First-principles data

We ran r2SCAN meta-GGA on a Zn atom (neighbours O at 1.91, 1.97, 1.98 and 2.04 Å; nearest metal Zn at 2.77 Å; 3.56 Å from the defect) at interstitial H (charge +1; as a hydroxyl; nearest metals Ga at 2.5 Å, Zn at 2.6 Å, Zn at 2.7 Å, Ga at 2.8 Å and Zn at 3.0 Å) in amorphous Ga-Zn-O with Ga:Zn = 1:2 (remark: such values missed their lab check; a learned potential made the glass; includes a lasting rearrangement of the glass; the sign means little, as η is near 1) and found that its quadrupole coupling C_Q of ⁶⁷Zn is -16.4 MHz and its field-gradient asymmetry η is 0.94.
When a Zn atom (neighbours O at 1.91, 2.01, 2.07 and 2.08 Å; nearest metal Ga at 3.08 Å; 2.51 Å from the defect) at interstitial H (charge +1; as a hydroxyl; nearest metals Zn at 2.5 Å, Zn at 2.5 Å, In at 2.6 Å, In at 2.7 Å and In at 2.8 Å) in a-In–Ga–Zn–O with cation ratio In:Ga:Zn = 1:3:2 is calculated with HSE06 on r²SCAN geometries (remark: such values missed their lab check; a learned potential made the glass), the quadrupole coupling C_Q of ⁶⁷Zn is -17.9 MHz and the field-gradient asymmetry η is 0.72.